DFT results

[PBEsol] intermetallic Ni4Pd3Al [Fmmm]: calculated E_g = 0.0 eV
[rVV10] bismuth indium telluride BiInTe3 [P2_1/m], nanosheet, layer count 1: IP = 5.3 eV
[r²SCAN] Hf3Rh2Al3 [P-62m], neutral Hf-on-Rh antisite, 24-atom cell: DOS near E_F (about ±0.4 eV) = 0.526 states/eV per atom
[HSEsol] rhodium silicide Rh2Si [Pnma], (010) face, t_film = 7.8 Å: DOS near E_F (about ±0.2 eV) = 0.531 states/eV per atom
[WC] ordered Sn0.5Ge0.5Se2, Bi at the Sn position (Bi_Sn) in a sheet, substituted fraction x = 1/4 (remark: doubtful: it includes the strain energy of another functional's geometry): substitutional energy = 0.7 eV
[r2SCAN+D3(BJ)-ATM] intermetallic PdAu7Ag4 [P-1], neutral Au-site vacancy (V_Au) (site 3 of 4), 24-atom cell, chemical potentials of the pure elements (remark: doubtful: it includes the strain energy of another functional's geometry): ΔE_f = 1.0 eV
[r²SCAN] TiW2 [I4/mmm], (001) surface, 9.5 Å film: surface formation energy = 4.6 J m-2
[r²SCAN] intermetallic Ca2CoIn8 [P4/mmm], neutral In interstitial (In_i), 33-atom cell, chemical potentials of the pure elements: ΔE_f = 1.9 eV
[r²SCAN] Ba2Au [P-3m1], Ni substituting for Au, 1 in 9: substitutional energy = 2.0 eV
[PBEsol] lanthanum copper oxide LaCuO3 [Imma], Zn at the Cu position (Zn_Cu), substituted fraction x = 1/8: DOS near E_F (about ±0.4 eV) = 0.257 states/eV per atom
[PBEsol] PdPtCo2Ge2 [P4mm], Ga substituting for Ge (next to 4 Co, 1 Pd and 4 Pt), 1 in 8: substitutional energy = 0.2 eV
[r²SCAN] Rh5Pt2 [I4/mmm], neutral Rh vacancy (site 2 of 3), 35-atom cell: DOS near E_F (about ±0.4 eV) = 1.347 states/eV per atom
[HSE06] rubidium potassium manganese fluoride RbKMnF6 [F-43m]: calculated max. energy gap near E_F = 5.739 eV, calculated gap between the highest occupied and lowest unoccupied levels = 5.739 eV, largest on-site spin moment = 2.670 μB
[MACE-MPA-0 (machine-learned potential)] Ta6W5Ru [Immm], (001) surface, 20.3 Å film: surface formation energy = 3.0 J m-2
[r²SCAN] intermetallic Nb3Mn8In [P3m1] (remark: doubtful): DOS near E_F (about ±0.4 eV) = 0.922 states/eV per atom, electron spin polarization in an energy window around E_F = 19.33 %, largest on-site spin moment = 2.342 μB
[vdW-DF2] calcium tantalum platinum silicide Ca2TaPt3Si4 [C222], Ni at the Pt position (Ni_Pt) (4-fold site), substituted fraction x = 1/9: substitutional energy = 1.0 eV
[HSE12] niobium ruthenium germanide NbRuGe [P-6m2], (11-20) face, t_film = 6.4 Å (remark: doubtful: it includes the strain energy of another functional's geometry): surface formation energy = 2.6 J m-2
[rev-vdW-DF2] ordered Hf0.8Ti0.2C [I4/m], (100) face, t_film = 7.2 Å: calculated E_g = 0.0 eV
[optB86b-vdW] intermetallic Y4AgZn [P4/mmm] (remark: doubtful: it includes the strain energy of another functional's geometry): formation energy per atom = -0.2 eV per atom
[PBEsol] NaSnF2Br [P21/m] (remark: without LO-TO splitting): highest Γ-point phonon frequency = 398 cm⁻¹
[HISS] Cd2MgSSe2 [Cmc2_1], (010) face, t_film = 10.9 Å: electron affinity (EA) = 3.8 eV
[r²SCAN] RuCoCu2 [P4/mmm] (remark: doubtful): wavenumber of the lowest-lying optical phonon at the Brillouin zone centre (negative if imaginary) = 112.5 cm⁻¹
[LDA] intermetallic YCu2Ga2 [P4/nmm], (100) face, t_film = 4.0 Å: work function Φ = 4.4 eV
[HSEsol] Ra2TeF2 [I4/mmm], Sb substituting for Te, 1 in 5: net spin magnetisation per cell = 1 μB, largest on-site spin moment = 0.594 μB
[LDA (VWN)] Sc3SeS2 [Immm]: DOS near E_F (about ±0.2 eV) = 0.562 states/eV per atom
[r²SCAN] double perovskite Sr2AlTaO6 [Fm-3m], Cr substituting for Ta, 1 in 4: net spin magnetisation per cell = 1 μB, largest on-site spin moment = 1.285 μB
[HSE06] ordered LiTe0.5S1.5 [P2_1/c], (001) face, t_film = 3.8 Å: IP = 6.4 eV
[HSE06] lithium ruthenium oxide LiRuO3 [R-3c], (11-20) face, t_film = 10.1 Å: DOS near E_F (about ±0.2 eV) = 0.114 states/eV per atom
[PET-MAD-S 1.6 (machine-learned potential)] Ca3Ga2Ge4 [C2/m]: Hill shear modulus = 29.98 GPa, Young's modulus (Voigt–Reuss–Hill average) = 75.38 GPa, Poisson's ratio from the Hill-averaged bulk and shear moduli = 0.257, polycrystalline longitudinal sound velocity = 4.476 km/s, polycrystalline shear wave velocity = 2.559 km/s, Debye temperature Θ_D from the average sound velocity = 301.3 K
[HSE06] yttrium silver sulfide YAgS2 [C2/m], (001) face, t_film = 12.2 Å: electron affinity (EA) = 4.1 eV
[PBEsol] intermetallic Fe10Ga5Sn [Immm]: average bond length from Sn to its 12 closest atoms = 2.666 angstrom
[rev-vdW-DF2] ordered Ba0.5Sr0.25Ca0.25 [R3m], (11-20) face, t_film = 6.2 Å: work function Φ = 2.4 eV